According to PBEsol, the point defect Nb_Ta in Ta2MoMn (P4/mmm) (1 in 16) has a substitution energy of 0.19 eV.
At the r²SCAN level, the point defect Ge_Bi in MgAgBi (P4/nmm) (1 in 8) shows a substitution energy of 0.26 eV.
According to r²SCAN, the point defect Zn_Ga (site 3 of 3) in InGa5As6 (P-4m2) (1 in 20) has a substitution energy of 0.68 eV.
At the HSE06 level, the point defect Au_Cu in MgCu4In (F-43m) (1 in 16) shows a substitution energy of -0.40 eV.
According to r²SCAN+SOC, the point defect Pb_Sn in PtCuZn3Sn2 (P63/mmc) (1 in 12) (remark: doubtful: it includes the strain energy of another functional's geometry) has a substitution energy of 0.61 eV.
According to optPBE-vdW, Pt substituting for Rh (11-fold site) in ScRh6P4 (P-6) (1 in 18) (remark: doubtful: it includes the strain energy of another functional's geometry) has a substitution energy of 0.55 eV.
According to PET-OMat-S (machine-learned potential), the point defect Re_Nb in hexagonal niobium diboride (1 in 8) has a substitution energy of 2.77 eV.
According to r²SCAN, the point defect Ge_Ga in TiPt2Ga (Pmmn) (1 in 8) has a substitution energy of 0.73 eV.
According to optB88-vdW, Mn substituting for Ni in CuNiIrS4 (Imma) (1 in 4) (remark: doubtful: it includes the strain energy of another functional's geometry) has a substitution energy of -0.91 eV.
According to r²SCAN, the point defect Sb_Hf in HfNi2Si2 (I4/mmm) (1 in 5) has a substitution energy of 4.78 eV.
At the rMS-RPBEl level, As substituting for Se in BeSe (P-3m1) (1 in 18) (remark: doubtful: it includes the strain energy of another functional's geometry) shows a substitution energy of 2.51 eV.
According to PBEsol, the point defect Zn_Ag (site 1 of 2) in Ag3PSe4 (I-42m) (1 in 12) has a substitution energy of -0.24 eV.